According to r2SCAN+rVV10, the reaction O-H* + Hf(OtBu)4 → O-Hf(OtBu)3* + tBuOH (Hf(OtBu)4 = tetrakis(tert-butoxo)hafnium) at a full inhibitor layer of aniline (bound by aniline + OH* → C6H6N* + H2O; 4.2 per nm²) on a-HfO<sub>2</sub> with a surface OH coverage of 6.7 per nm² (cell footprint 1.19 nm²) (remark: not checked against measurements; a surface atom is drawn up, over an unknown barrier; an unconfirmed saddle; one patch of a glass that a learned potential made) has a transition-state energy (relative to the separated reactants) of 1.40 eV and a shift of the transition-state energy by the inhibitor (inhibited less uninhibited surface, each at its best site) of 3.47 eV.

According to HSE06-D3(BJ)//r2SCAN+rVV10, the reaction O-H* + MoOF4 → O-MoOF3* + HF at a full inhibitor layer of (dimethylamino)trimethylsilane (bound by SiMe3(NMe2) + H* → SiC3H9* + C2H7N; 2.7 per nm²), less one molecule per cell, on amorphous Al2O3 with 7.2 OH per nm² (1.11 nm² cell) (remark: not checked against measurements; one patch of a glass that a learned potential made; the slab has a lower form) has a transition-state energy (relative to the separated reactants) of -0.71 eV, an activation barrier (from the adsorbed state) of 0.76 eV, a shift of the transition-state energy by the inhibitor (inhibited less uninhibited surface, each at its best site) of 0.61 eV, a reaction energy (from the separated reactants to the adsorbed products) of -2.10 eV and a reaction energy (from the separated reactants to the separated products) of -1.17 eV.

According to rev-vdW-DF2 on r2SCAN+rVV10 geometries, the reaction Si-CH3 + H2O → Si-OH + CH4 of one molecule with one Si-CH3 bond in amorphous carbon-doped silicon oxide (SiCOH) with a methyl/Si molar ratio of two thirds (represented by Si<sub>27</sub>C<sub>18</sub>O<sub>45</sub>H<sub>54</sub>) (site selected as typical, Si–C distance 1.83 Å, first shell of 3 O and 1 C for the attacked Si, 3 H and 1 Si for the leaving C, Si–C–neighbor angles 108°, 111°, 113°) (remark: barely checked against measurements; the glass is a bond-switching model; probably about 0.2 eV too low, to judge by coupled cluster on molecules) has a transition-state energy (relative to the free gas and the empty glass) of 1.80 eV and an activation barrier (from the molecule's lowest state beside the bond) of 2.18 eV.

At the rev-vdW-DF2//r2SCAN+rVV10 level, the reaction [C2H3O2]* + Mo(cht)(CO)3 → [C2H3O2]Mo(cht)(CO)2* + CO (Mo(cht)(CO)3 = tricarbonyl(cycloheptatriene)molybdenum) at a full inhibitor layer of acetic acid (bound by AcOH + NH2* → C2H3O2* + NH3; 4.3 per nm²) on a-Si<sub>3</sub>N<sub>4</sub> with 4.3 NH<sub>2</sub>/nm² and 4.3 NH/nm² (cell footprint 1.16 nm²) (remark: not checked against measurements; an unconfirmed saddle; its edge-sharing tetrahedra may be unusually reactive; one patch of a glass that a learned potential made; the slab has a lower form) shows a transition-state energy (relative to the separated reactants) of 1.08 eV and an activation barrier (from the adsorbed state) of 1.84 eV.

At the optB88-vdW//r2SCAN+rVV10 level, the reaction O-[C4H12NSi]* + MoOF4 → O-MoOF3* + [C4H12NSi]F at a full inhibitor layer of bis(dimethylamino)dimethylsilane (bound by SiMe2(NMe2)2 + H* → SiC4H12N* + C2H7N; 2.1 per nm²) on a-SiO<sub>2</sub> with a surface OH coverage of 4.1 per nm² (cell footprint 1.45 nm²) (remark: not checked against measurements; one patch of a glass that a learned potential made; the slab has a lower form) shows a transition-state energy (relative to the separated reactants) of 0.91 eV, an activation barrier (from the adsorbed state) of 1.96 eV, a reaction energy (from the separated reactants to the adsorbed products) of -0.05 eV and a reaction energy (from the separated reactants to the separated products) of 0.26 eV.

According to rev-vdW-DF2//r2SCAN+rVV10, the reaction [C2H5O]* + Mo(CO)6 → [C2H5O]Mo(CO)5* + CO at a full inhibitor layer of ethanol (bound by EtOH → C2H5O* + ½ H2; 6.7 per nm²), less one molecule per cell, on pristine W(110) (cell footprint 1.48 nm²) (remark: not checked against measurements; from a constrained structure, not a true saddle; the reference layer relaxed to a lower form) has a transition-state energy (relative to the separated reactants) of 3.82 eV and an activation barrier (from the adsorbed state) of 4.08 eV.

At the optB88-vdW//r2SCAN+rVV10 level, the reaction [O]* + MoO2Cl2 → Cl* + [O]MoO2Cl* at a full inhibitor layer of butanoic acid (bound by nPrCOOH → C4H7O* + O* + ½ H2; 3.9 per nm²) on bare Mo(110) (1.54 nm² cell) (remark: not checked against measurements) shows a transition-state energy (relative to the separated reactants) of -0.53 eV, an activation barrier (from the adsorbed state) of 0.63 eV, a reaction energy (from the separated reactants to the adsorbed products) of -1.53 eV and a reaction energy (from the separated reactants to the separated products) of 3.24 eV.

At the PBE0-D3(BJ) on r2SCAN+rVV10 geometries level, the reaction Si-N + HBr → Si-Br + H-N of one molecule with one Si-N bond in hydrogenated amorphous silicon carbonitride (SiCN:H) with 39% H (modelled as Si36N22C28H54) (at one 1.79 Å bond picked for a low product, with the attacked Si bonded to 4 N, and the leaving N to 3 Si at angles of 112° and 127° to the bond) (remark: barely checked against measurements; the glass is a bond-switching model; probably about 0.2 eV too low, to judge by coupled cluster on molecules) shows a transition-state energy (relative to the free gas and the empty glass) of 3.39 eV and an activation barrier (from the molecule's lowest state beside the bond) of 3.81 eV.

According to r2SCAN+rVV10, the reaction Ru(dmbd)(CO)3 → Ru(dmbd)(CO)2* + CO* (Ru(dmbd)(CO)3 = tricarbonyl(2,3-dimethylbutadiene)ruthenium) at a full inhibitor layer of (dimethylamino)trimethylsilane (bound by SiMe3(NMe2) → SiC5H14N* + ½ H2; 1.9 per nm²), less one molecule per cell, on pristine Ru(0001) (cell footprint 1.57 nm²) (remark: not checked against measurements; from a constrained structure, not a true saddle) has a transition-state energy (relative to the separated reactants) of -4.08 eV and an activation barrier (from the adsorbed state) of 0.13 eV.

According to r2SCAN on r2SCAN+rVV10 geometries, the reaction Si-CH3 + H2 → Si-H + CH4 of one molecule with one Si-CH3 bond in hydrogenated amorphous silicon carbide (SiC:H) with 42% H (modelled as Si40C44H60) (at one 1.86 Å bond picked as typical, with the attacked Si bonded to 4 C, and the leaving C to 3 H and 1 Si at angles of 107°, 113° and 114° to the bond) (remark: barely checked against measurements; the glass is a bond-switching model; other bonds change too; probably about 0.2 eV too low, to judge by coupled cluster on molecules) has a transition-state energy (relative to the free gas and the empty glass) of 2.99 eV and an activation barrier (from the molecule's lowest state beside the bond) of 2.93 eV.

At the optB88-vdW//r2SCAN+rVV10 level, the reaction [C6H6N]* + Ru(C6H6)(chd) → [C6H6N]Ru(C6H6)* + chd (Ru(C6H6)(chd) = (benzene)(1,3-cyclohexadiene)ruthenium) at a full inhibitor layer of aniline (bound by aniline → C6H6N* + ½ H2; 4.5 per nm²) on bare TiN(100) (1.78 nm² cell) (remark: not checked against measurements; from a constrained structure, not a true saddle) shows a transition-state energy (relative to the separated reactants) of 4.81 eV and an activation barrier (from the adsorbed state) of 5.51 eV.

According to optB88-vdW//r2SCAN+rVV10, the reaction O-[C5H13O2Si]* + HfCl4 → O-HfCl3* + [C5H13O2Si]Cl at a full inhibitor layer of trimethoxy(propyl)silane (bound by Si(nPr)(OMe)3 + H* → SiC5H13O2* + CH4O; 1.6 per nm²) on a-Ta<sub>2</sub>O<sub>5</sub> with a surface OH coverage of 4.7 per nm² (cell footprint 1.27 nm²) (remark: not checked against measurements; one patch of a glass that a learned potential made; the slab has a lower form) has a transition-state energy (relative to the separated reactants) of 0.46 eV, an activation barrier (from the adsorbed state) of 1.96 eV, a reaction energy (from the separated reactants to the adsorbed products) of -0.65 eV and a reaction energy (from the separated reactants to the separated products) of 0.72 eV.